Calculated properties

Mg$_2$CdZnO$_4$ (space group Pm) was studied in MACE-MPA-0 (machine-learned potential), where its lowest optical phonon at the zone centre (negative if imaginary) equals 75.50 cm⁻¹.
Within r2SCAN meta-GGA, TlVO2 (space group P212121) is found to have a largest spin moment on one atom of 1.850 μB.
Within AM05, Cd$_4$S$_3$Se (space group Amm2) (uniaxially strained by -1.5% along [010]) is found to have an energy relative to the unstrained cell of 0.873 meV/atom and a uniaxial stress, positive in tension of -0.736 GPa.
AlCu (space group R-3m) (+1% (10-10) biaxial strain, out-of-plane dimension fixed) was studied in DFT-LDA (remark: doubtful), where its mean Fermi velocity equals 7.749 10⁵ m/s.
Mg$_2$HgZnS$_4$ (space group P4mm) was studied in PBE+D3, where its density of states within about 0.2 eV of the Fermi level equals 0.078 states/eV per atom.
Within GGA-PBEsol, rock-salt SnTe (biaxially strained by +0.75% in the (0001) plane) (remark: without LO-TO splitting) is found to have a highest zone-center phonon of 35 cm-1. When unstrained SnTe (rock salt, Fm-3m) is measured, the zone-centre TO phonon is 3.2 meV (4 K).
Within GGA-PBEsol, Li$_2$TaNbO$_6$ (space group R-3) (-4.5% (0001) biaxial strain, out-of-plane dimension fixed) is found to have a mean distance to the nearest neighbour of 1.883 Å, a shortest distance from Li to its first shell of neighbours of 1.865 Å and a longest distance from Li to its first shell of neighbours of 1.865 Å.
Within r2SCAN meta-GGA, Li$_6$SbBi (space group R-3m) (+1% (0001) biaxial strain, out-of-plane dimension fixed) (remark: doubtful) is found to have a shortest distance from Li to its first shell of neighbours of 2.835 Å and a longest distance from Li to its first shell of neighbours of 2.895 Å.
ScGaAl2N4 (space group P-42m) (+1.6% biaxial strain in the (001) plane) was studied in GGA-PBEsol, where its static dielectric constant equals 10.6.
Ga$_3$Al$_2$P$_3$Bi$_2$ (space group R3m) was studied in MACE-MPA-0 (machine-learned potential), where its lowest optical phonon at the zone centre (negative if imaginary) equals 30.26 cm⁻¹.
MgTe (space group F-43m) was studied in PBEsol+D3(BJ) (remark: without LO-TO splitting), where its highest zone-center phonon equals 259 cm-1. Measurements on MgTe (phase not stated) find a zone-centre TO phonon of 235 cm⁻¹ (300 K, Raman spectroscopy).
Within GGA-PBE, a 2D sheet of In$_3$Ga$_3$Se$_2$STe$_3$ (remark: doubtful) is found to have an electron affinity of 4.25 eV.
MgTa2O6 (space group P42/mnm) was studied in GGA-PBEsol, where its lattice constant a equals 4.727 Å, its lattice constant c equals 9.178 Å, its density equals 7.808 g/cm³ and its mean distance to the nearest neighbour equals 1.990 Å. Measurements on it find a = 4.713, c = 9.187 Å (trirutile).
Within r2SCAN meta-GGA, MoNb$_2$CN$_2$ (space group P3m1) is found to have a density of states within about 0.2 eV of the Fermi level of 0.482 states/eV per atom.
Within r2SCAN+D3(BJ)-ATM, WTiO$_4$ (space group Imm2) (biaxially strained by +3.6% in the (001) plane) is found to have a density of states within about 0.2 eV of the Fermi level of 0.284 states/eV per atom.
Within rev-vdW-DF2, SbTaP2I2 (space group P-6m2, no. 187) (remark: doubtful: it includes the strain energy of another functional's geometry) is found to have a formation energy of -0.20 eV/atom.